First-principles data

Within mBJ, KAgHgS₂ (C2/m) is found to have a calculated lowest direct bandgap of 1.253 eV.
Within PBEsol+SOC, Mn₂Fe₃Al (P4/mmm) is found to have a density of states within about 0.2 eV of the Fermi energy of 1.047 states/eV per atom, a largest atomic spin magnetic moment of 1.811 μB and a magnitude of the largest atomic orbital magnetic moment of 0.035 μB.
Within BEEF-vdW, La₄Ni₈AgHgSb₆ (I-42m) (remark: doubtful: it includes the strain energy of another functional's geometry) is found to have a formation energy from the elements of -0.59 eV/atom.
Within r2SCAN meta-GGA, SrAgTeCl (P4/nmm) is found to have a formation energy from the elements of -1.59 eV/atom.
Within DD-RSH-CAM, β-plumbous oxide (Pbcm) (under 4 GPa pressure) is found to have a calculated E_g of 2.95 eV. Measurements on PbO (massicot, Pbcm) at ambient pressure find a band gap of 2.8 eV.
Within DFT (PBEsol), Fe₄Ni₅Pt (Amm2) is found to have a density of states within about 0.2 eV of the Fermi energy of 0.733 states/eV per atom, a spin polarization near the Fermi level of -38.81 % and a largest atomic spin magnetic moment of 2.670 μB.
Cd4S3Te (C2/m) was studied in BLYP, where its density of states within about 0.2 eV of the Fermi energy equals 0.125 states/eV per atom.
V₇Ir (Im-3m) was studied in BEEF-vdW, where its average volume per atom equals 13.5 Å³/atom.